[r²SCAN] Sc₄HfN₅ [Immm]: ΔHf = -2.19 eV/atom
[r²SCAN] ErCu₃Se₃ [P3̄1m]: ΔHf = -0.87 eV/atom
[r²SCAN+U] CaMnTi₂O₆ [R3]: crystallographic density Dx = 4.15 g/cc, signed distance to the hull of all other phases (positive above) = 23 meV atom⁻¹
[r²SCANh] CrSn₇O₁₆ [Immm]: volume per atom = 11.6 Å3/atom
[r²SCAN] Sr₃CoGaO₆ [R3̄c], ISPIN = 1: bulk modulus B = 135 GPa
[r²SCAN] Ta₂₄W₇Ge [Fm3̄m]: bulk modulus B = 223 GPa
[r²SCAN] Ag₈Al₇IrO₁₆ [P3̄m1]: elastic shear modulus = 58 GPa, Young's modulus = 155 GPa
[r²SCAN] Ca3Ni4Ge4 [Immm]: ΔHf = -0.47 eV/atom